crystal & symmetry & theory & result \\
\hline
Os1 Sb2 Zr6 & P$\bar{6}$2m, no. 189 & r²SCAN & density 8.27 g/cm^3; decomposition energy (negative if stable) -7 meV atom⁻¹; cohesive energy (E$_{coh}$) 5.91 eV per atom; Fermi-level density of states 0.92 per eV per atom \\
Mg1 Ni4 O8 & R$\bar{3}$m, no. 166 & r²SCAN+U & density 4.81 g/cm^3; decomposition energy (negative if stable) 57 meV atom⁻¹ \\
Ge1 S3 Sc4 & Cmmm, no. 65 & r²SCAN & density 3.90 g/cm^3; decomposition energy (negative if stable) 13 meV atom⁻¹; cohesive energy (E$_{coh}$) 5.45 eV per atom; Fermi-level density of states 0.35 per eV per atom \\
Ge1 Zr2 & I4/mcm, no. 140 & r²SCAN & density 7.05 g/cm^3; decomposition energy (negative if stable) -25 meV atom⁻¹; cohesive energy (E$_{coh}$) 5.89 eV per atom; Fermi-level density of states 0.46 per eV per atom \\